DFT results

compound	symmetry	case	functional	result
K2LiAlP2	Ibam	(101) surface, ending in KP over LiAl	r2SCAN meta-GGA	shift of the outer K atoms toward the vacuum, relative to the slab midplane 0.20 Å; shift of the outer P atoms toward the vacuum, relative to the slab midplane -0.10 Å
tetragonal SrAu3Ge	P4/nmm, #129	(100) surface, a half layer of SrAuGe termination above 2 Au	r2SCAN meta-GGA	shift of the outer Ge atoms toward the vacuum, relative to the slab midplane 0.09 Å; shift of the outer Sr atoms toward the vacuum, relative to the slab midplane -0.24 Å; shift of the outer Au atoms toward the vacuum, relative to the slab midplane -0.23 Å
BaW2TeO9	P21	(001) surface, ending in O over Te	r2SCAN meta-GGA	shift of the outer O atoms toward the vacuum, relative to the slab midplane 0.00 Å
3R-copper indium oxide	-	(11-20) surface, CuInO2 termination above CuInO2	r2SCAN meta-GGA	shift of the outer Cu atoms toward the vacuum, relative to the slab midplane -0.12 Å; shift of the outer In atoms toward the vacuum, relative to the slab midplane -0.15 Å; shift of the outer O atoms toward the vacuum, relative to the slab midplane -0.02 Å
La7Pt3	P63mc	(10-10) surface, ending in La over 2 La	r2SCAN meta-GGA	shift of the outer La atoms toward the vacuum, relative to the slab midplane 0.12 Å
orthorhombic barium monosilicide	Cmcm, #63	(001) surface, BaSi termination above BaSi	r2SCAN meta-GGA	shift of the outer Ba atoms toward the vacuum, relative to the slab midplane 0.33 Å; shift of the outer Si atoms toward the vacuum, relative to the slab midplane -0.12 Å
orthorhombic yttrium oxyfluoride	Pnma, #62	(101) surface, Y termination above F	r2SCAN meta-GGA	shift of the outer Y atoms toward the vacuum, relative to the slab midplane -0.28 Å
monoclinic Bi3AsS6	P2_1/m, #11	(10-2) surface, S termination above S and BiAsS2	r²SCAN+rVV10	shift of the outer S atoms toward the vacuum, relative to the slab midplane 0.09 Å